DFT results

[DFT-HSE06] wurtzite GaN (space group P63mc), Li on Ga's site next to interstitial H, charge +1, spin 1, about Cs symmetry, nucleus: Ga with 4 N at 1.91 to 1.96 Å, 3.84 Å from the atom with the most spin, mean of 2 alike: e²qQ/h for ⁶⁹Ga = -13.7 MHz, EFG asymmetry parameter η = 0.17, spin density integrated over the atom's Voronoi cell = 0.000 electrons, site-projected net spin of s character (PAW sphere) = -0.001 electrons, Nd↑ − Nd↓ in the atom's PAW sphere = 0.001 electrons